Computed values

We ran DFT-r2SCAN on antiperovskite Sc$_3$InN and found that its theoretical density is 4.95 g/cc, its formation energy ΔE$_{cp}$ relative to the most competing phases is -113 meV per atom, its cohesive energy per atom is 5.13 eV per atom and its DOS(E$_F$) is 0.47 per eV per atom.
We ran DFT-r2SCAN on Ti$_3$B$_6$H in R3 and found that its theoretical density is 4.42 g/cc, its cohesive energy per atom is 6.18 eV per atom and its DOS(E$_F$) is 0.237 per eV per atom.
We ran vdW-DF3-opt2 on Th3N2S2F2 in I-4m2 and found that its theoretical density is 8.93 g/cc and its formation energy ΔE$_{cp}$ relative to the most competing phases is 33 meV per atom.
We ran DFT-r2SCAN on IrInSn in F-43m and found that its theoretical density is 11.07 g/cc, its cohesive energy per atom is 4.55 eV per atom and its DOS(E$_F$) is 0.497 per eV per atom.
We ran DFT-r2SCAN on Y$_3$CNF$_2$ in P2/m and found that its theoretical density is 5.33 g/cc and its cohesive energy per atom is 6.25 eV per atom.
When La$_3$AsS$_3$ in Cc is calculated with r2SCAN+rVV10, the theoretical density is 5.67 g/cc, the formation energy ΔE$_{cp}$ relative to the most competing phases is -10 meV per atom and the cohesive energy per atom is 5.92 eV per atom.
When NiRhGa3 in P3m1 is calculated with DFT-PBE, the theoretical density is 8.14 g/cc, the formation energy ΔE$_{cp}$ relative to the most competing phases is 40 meV per atom, the cohesive energy per atom is 4.13 eV per atom and the DOS(E$_F$) is 0.40 per eV per atom.
When sodium bismuth tetrafluoride in P4/mmm is calculated with DFT-r2SCAN, the theoretical density is 5.99 g/cc.
We ran DFT-r2SCAN on IrTeSe in Pnma and found that its theoretical density is 10.12 g/cc, its cohesive energy per atom is 4.34 eV per atom and its DOS(E$_F$) is 0.243 per eV per atom.
We ran DFT-r2SCAN on LaRu$_2$Ge$_2$ in I4/mmm and found that its theoretical density is 8.58 g/cc, its formation energy ΔE$_{cp}$ relative to the most competing phases is -133 meV per atom, its cohesive energy per atom is 5.59 eV per atom and its DOS(E$_F$) is 0.38 per eV per atom.
We ran DFT-r2SCAN on Tm$_5$Pd$_2$Pb in I4/mcm and found that its theoretical density is 10.63 g/cc, its formation energy ΔE$_{cp}$ relative to the most competing phases is 17 meV per atom and its DOS(E$_F$) is 0.78 per eV per atom.
When SrIrBe2 in R-3m is calculated with DFT-r2SCAN, the theoretical density is 6.93 g/cc, the cohesive energy per atom is 4.49 eV per atom and the DOS(E$_F$) is 0.51 per eV per atom.
When RaRh$_2$ in P4$_3$32 is calculated with DFT-r2SCAN, the theoretical density is 9.19 g/cc, the cohesive energy per atom is 4.20 eV per atom and the DOS(E$_F$) is 0.782 per eV per atom.
When tetragonal zircon bismuth orthovanadate in I4$_1$/amd is calculated with DFT-r2SCAN, the theoretical density is 6.26 g/cc, the formation energy ΔE$_{cp}$ relative to the most competing phases is -61 meV per atom and the cohesive energy per atom is 5.17 eV per atom. When BiVO4 (I41/amd) is measured, the density is 6.25 g/cm³ (dreyerite, X-ray).
We ran DFT-r2SCAN on ErLuNi2I in P63mc and found that its theoretical density is 8.72 g/cc, its formation energy ΔE$_{cp}$ relative to the most competing phases is 71 meV per atom and its DOS(E$_F$) is 0.74 per eV per atom.
We ran r2SCAN+rVV10 on CsHf2N3 in P63/mmc and found that its theoretical density is 9.75 g/cc and its cohesive energy per atom is 6.32 eV per atom.
When Li$_4$TlSbO$_6$ in C2/m is calculated with r2SCAN+rVV10, the theoretical density is 6.21 g/cc, the formation energy ΔE$_{cp}$ relative to the most competing phases is 15 meV per atom and the cohesive energy per atom is 4.20 eV per atom.
When Pt2Pb in I4/mmm is calculated with r2SCAN+rVV10, the theoretical density is 16.27 g/cc, the formation energy ΔE$_{cp}$ relative to the most competing phases is 148 meV per atom, the cohesive energy per atom is 5.16 eV per atom and the DOS(E$_F$) is 0.40 per eV per atom.
We ran r2SCAN+D4 on GaNbO4 in C2/m and found that its theoretical density is 5.07 g/cc and its formation energy ΔE$_{cp}$ relative to the most competing phases is 13 meV per atom.
We ran DFT-r2SCAN on SrLaCu$_2$O$_6$ in R32 and found that its theoretical density is 6.64 g/cc, its formation energy ΔE$_{cp}$ relative to the most competing phases is 51 meV per atom, its cohesive energy per atom is 4.97 eV per atom and its DOS(E$_F$) is 0.22 per eV per atom.
We ran r2SCAN+rVV10 on PtIrBrCl$_7$ in C222 and found that its theoretical density is 4.96 g/cc, its formation energy ΔE$_{cp}$ relative to the most competing phases is 12 meV per atom and its cohesive energy per atom is 3.06 eV per atom.
We ran DFT-r2SCAN on trisodium antimonate in P2/c and found that its theoretical density is 4.36 g/cc, its formation energy ΔE$_{cp}$ relative to the most competing phases is -101 meV per atom and its cohesive energy per atom is 3.97 eV per atom.
We ran r2SCAN+rVV10 on Ce2N2Te in C2/m and found that its theoretical density is 7.11 g/cc, its formation energy ΔE$_{cp}$ relative to the most competing phases is 49 meV per atom and its cohesive energy per atom is 5.93 eV per atom.
We ran DFT-r2SCAN on Hf$_2$CuCd in P4/nmm and found that its theoretical density is 11.66 g/cc, its cohesive energy per atom is 4.60 eV per atom and its DOS(E$_F$) is 0.433 per eV per atom.